Formula  Symmetry  System  Functional  Remark  ²⁷Al quadrupolar coupling constant [MHz]  ∫(ρ↑ − ρ↓) dV over the atom's Voronoi cell [electrons]
wurtzite aluminum nitride  P6₃mc  substitutional O on the N site (O_N), charge 0, spin 1/2, about Cs symmetry, nucleus: Al with 1 O at 1.85 Å and 3 N at 1.86 to 1.89 Å, 3.21 Å from the atom with the most spin  PBEsol on HSE06 geometries  this charge is never the stable one  8.49  0.013
α-alumina  -  Al self-interstitial (Alᵢ), charge -2, spin 1/2, about C3 symmetry, nucleus: Al with 3 O at 1.81 Å and 1 Al at 2.25 Å, 4.67 Å from the atom with the most spin  PBEsol on HSE06 geometries  the state is in doubt  -6.64  0.010